compound, space group, case, theory, remark, result
"Al-site Co at the commensurate RuAl(110)/TiN(111) heterointerface, N-terminated on the TiN side", -, "areal solute density 1/1.64 nm⁻², commensurate 13:21 surface cells, θ = 11.3°, ε(TiN) = 1.7%, -1.2%", RPBE, "the same calculation in r2SCAN missed its lab check; an idealized interface, with no sites tried inside the TiN", Rice-Wang change in the work of separation per solute atom (negative if embrittling) (solute on the RuAl fracture surface) 0.12 eV
"Ca- and Ta-codoped o-HfO₂ (Pca2₁), Ca at 6.25% and Ta at 12.5% of the cation sublattice", -, "σ = 0, Hf₂₆Ta₄Ca₂O₆₄ SQS (one configuration), homogeneous P reversal through P4_2/nmc", DFT (LDA), the same calculation in r2SCAN+rVV10 missed its lab check; real films switch at far lower fields, intrinsic coercive field from the path's steepest slope (forward) 13.4 MV/cm; intrinsic coercive field from the path's steepest slope (backward) 17.2 MV/cm
H loss from adsorbed cyclopentadienyl to give cyclo[CCHCHCHCH]* and H* on Al-terminated NiAl(100), -, -, RPBE//rev-vdW-DF2, a much lower path may exist, activation barrier from the adsorbed reactant 1.66 eV
"uncovered (100) face of Si₀.₅Ge₀.₅, reconstructed into asymmetric dimers with primitive (2×2) periodicity", -, "Cl atom (bonded to Zr, and to Si of the surface; one of 2 alike) of intact adsorbed ZrCl4, adsorption density 0.82 nm⁻²", r²SCAN+rVV10, one random arrangement of the alloy, bond length Cl-Zr 2.59 Å; bond length Cl-Si (to the surface) 2.26 Å; height above the adsorbate-free surface's top heavy atom 1.4 Å
HfZrO₄, Pc, "nitrogen interstitial, total magnetization (μB): 1 for q = +2, 0 for q = +1, metastable minimum for q = +1", HISS, such values missed their lab check, "relaxation energy (charge +2, from the geometry of charge +1) 1.65 eV; Huang Rhys factor (charge +2, from the geometry of charge +1) 42; effective phonon energy (charge +2, along the +2/+1 configuration coordinate) 35 meV; relaxation energy (charge +1, from the geometry of charge +2) 1.94 eV; Huang Rhys factor (charge +1, from the geometry of charge +2) 37; effective phonon energy (charge +1, along the +2/+1 configuration coordinate) 49 meV"
amorphous InGaZnO_x (In/Ga/Zn molar ratio 3/1/1), -, "Zn atom (bonded to 4 O; to 3 O without the defect; 3.83 Å from the defect) at an O vacancy (charge +2; the missing O was bonded to 2 In and 2 Zn; nearest metals Zn at 2.1 Å, In at 2.2 Å, In at 2.4 Å, Zn at 3.1 Å and In at 3.8 Å)", HSE06 on r²SCAN geometries, such values missed their lab check; a learned potential made the glass, quadrupole coupling C_Q of ⁶⁷Zn 35.1 MHz
Al3Ir, P63/mmc, "free-standing 3.1 nm thick (0001) film, 24 atomic layers, both faces Al-terminated and cut 1.32 Å above the next Al/Ir layer", PBEsol on rescaled r²SCAN geometries, this method missed its lab check on elements' work functions, work function 3.77 eV
wurtzite AlN, P63mc, "B on Al's site next to a vacancy of Al, charge -3, C1 symmetry", RPBE at r²SCAN's lattice, the structure may be metastable in r2SCAN, bond length B-N (the shortest at the defect) 1.516 Å
"HfO₂(-111) (monoclinic), bare then modified, O ⟶ 2 Cl at 3.1 nm⁻²", -, "recoil ejection of HfCl from the surface, collective outward surface-normal recoil of 25.31 eV on HfCl with its co-shared ligands, 4 Hf-O, 1 Hf-Cl and 1 Cl-Hf substrate bonds, Hf 2.33 Å below the highest atom, 1.31 nm² cell, 0 K, one trajectory, ejecta = kicked atoms and ligands that came along, less those that separated", r²SCAN molecular dynamics, -, greatest force pulling the departing fragment back 6.73 eV/Å; rise of the departing fragment at the greatest force 0.95 Å
Ga dangling bond with three N back-bonds plus an added F atom near the interface between SiO₂ and GaN(1-100), -, "0.6 Å deep in GaN, measured from interface 1", hybrid DFT (HSE06), one site in one model; shallow levels aren't counted; a lower structure may be missing, stable charge across the gap of GaN 0.00 e
interstitial Zn in amorphous Si₂N₂O, -, "charge state +1, EF at midgap, averaged over the lowest-energy site of each cell", r²SCAN+rVV10 on r²SCAN geometries, not checked against measurements; a learned potential made the glass; the guest binds to a flaw of the glass in some cells, solution energy (against bulk Zn) 1.86 eV; solution energy (against a free Zn atom) 0.18 eV
Ge dangling bond back-bonded to three O atoms near the GeO₂/Ge(001) interface, -, "3.7 Å into the amorphous GeO2 from interface 2, total charge 0, reaction: Ge• + HF → Ge-F + H", HISS, one path at one site in one model; the path isn't fully converged; not checked against measurements, forward barrier 1.90 eV; reverse barrier 0.83 eV
cubic BN, -, "defect pair of an oxygen substitutional on nitrogen and a carbon substitutional on nitrogen, charge +1, spin 1/2, about C1 symmetry, nucleus: C with 4 B at 1.53 to 1.72 Å, part of the defect and with the most spin", r²SCAN on HSE06 geometries, in a test radical the isotropic part was over 25% off the all-electron value, isotropic ¹³C hyperfine coupling a 33.7 MHz; axial ¹³C hyperfine coupling b (A∥ = a + 2b) 36.7 MHz
4H-SiC, P63mc, "S on C's site next to interstitial F, in its lowest form at each charge", DFT (r2SCAN), not checked against measurements, "lowest principal value of the elastic dipole (positive if it expands the crystal) (charge +1, Fermi level at the valence band top) 23.4 eV; middle principal value of the elastic dipole (positive if it expands the crystal) (charge +1, Fermi level at the valence band top) 25.7 eV; highest principal value of the elastic dipole (positive if it expands the crystal) (charge +1, Fermi level at the valence band top) 26.1 eV"
double-layer WGe₂N₄ with no interlayer rotation and AbBcBbA BcCaCcB stacking order, -, "stacking listed bottom to top, anions in uppercase", DFT (LDA), not checked against measurements, valence band maximum relative to the vacuum above -5.323 eV; conduction band minimum relative to the vacuum above -4.214 eV
bare TiO₂ rutile (110) surface, -, "surface Ti atom (bonded to H and 5 O; 1.0 Å below the adsorbate-free surface's top heavy atom) beside the adsorbed product of the step H2 → H* + H* (H2 dissociates at a bond to H), adsorption density 0.87 nm⁻²", PBEsol ΔSCF on r²SCAN+rVV10 geometries, "the product may have lower forms; less sure, as electrons probably drifted into a level that the hole pulls down; less sure for a transition metal in a compound", core-level Ti 2p3/2 binding-energy shift (relative to the substrate's own line) -0.24 eV
one Cl atom on freestanding graphene with a di-vacancy, -, at the saddle point for passage through the sheet, r²SCAN+rVV10, bonds of the sheet break open, harmonic wavenumber of the guest with the sheet held still (highest mode) 466 cm-1; harmonic wavenumber of the guest with the sheet held still (2nd highest mode) 382 cm-1
[CH3][N]1[SiH]2[N]([CH3])[C]12[CH3] adsorbed on Ni(111), -, -, optB88-vdW//rev-vdW-DF2, "the same calculation in rev-vdW-DF2 missed its lab check on binding energies; some starts fell apart, so it may be short-lived", harmonic free energy of adsorption at 10 Pa (200 °C) -2.17 eV; harmonic free energy of adsorption at 10 Pa (300 °C) -1.89 eV; harmonic free energy of adsorption at 10 Pa (400 °C) -1.62 eV
"Ru(0001), with a quarter layer of O in hcp hollows (2×2)", -, "F atom (bonded to S; one of 2 alike) of intact adsorbed SF4, coverage 0.99 per nm²", PBEsol ΔSCF on r²SCAN+rVV10 geometries, "not checked against measurements; at best metastable, as a reacted form is lower; a bond of the surface opens", "core-level F 1s binding-energy shift (relative to F bonded to S in gaseous SF4, F-S 1.56 Å, after adding the adsorbate-free surface's work function) -4.84 eV"
single Fe adatom at a close-packed step of fcc Co(100), -, -, transition-state theory on RPBE, "the same calculation in r2SCAN+rVV10 missed its lab check on barriers; the prefactor is assumed, and may be tenfold off", rate per path of descending the step by exchange (25 °C) 1.1 s⁻¹; rate per path of descending the step by exchange (100 °C) 350 s⁻¹; rate per path of descending the step by exchange (250 °C) 250000 s⁻¹; rate per path of descending the step by exchange (400 °C) 9.5e+06 s⁻¹
bare TiN(100), -, "C atom (in C2H6N; bonded to 3 H and N; one of 2 alike) of the adsorbed product of the step SiH(NMe2)3 → SiH(NMe2)2* + NMe2*, coverage 0.86 per nm²", RPBE ΔSCF on r²SCAN+rVV10 geometries, "its lab check passed, but had no case like this; the program warned about the relaxation's electronic state; the product may have lower forms; the hole is probably overscreened in this small cell", "core-level C 1s binding energy (from the Fermi level, calibrated to one measured line) 285.97 eV"
"Si(100)-(2×1) with two F atoms per dimer, one at each end", -, "surface Si atom (bonded to F and 3 Si, and to N of the adsorbate; 1.2 Å below the adsorbate-free surface's top heavy atom) beside intact adsorbed Ti(NMe2)4, adsorption density 0.85 nm⁻²", HSE06 ΔSCF on r²SCAN+rVV10 geometries, "its lab check passed, but had no case like this; partly dissociated, with a bond stretched by over 18%; at best metastable, as a reacted form is lower", "core-level Si 2p3/2 binding energy (from the vacuum level of the adsorbate-free surface, calibrated to one measured line) 106.94 eV; core-level Si 2p3/2 binding-energy shift (relative to the substrate's own line) 1.22 eV"
*HN(CH₃)₂ → *N(CH₃)₂ + *H over Pt(111), -, -, r²SCAN+rVV10//rev-vdW-DF2, the same calculation in rev-vdW-DF2 missed its lab check, activation barrier from the adsorbed reactant 1.27 eV; energy of the transition state relative to the gas-phase reactant -0.48 eV
GaS, P6₃/mmc, "β-GaS structure, uniaxial tensile stress along [0001]", r²SCAN+rVV10, the structure may change to another form before the highest stress, distance between the Ga-Ga neighbours that the load stretches most (at 10% tensile strain) 2.448 Å; distance between the Ga-Ga neighbours that the load stretches most (at 12.5% tensile strain) 2.446 Å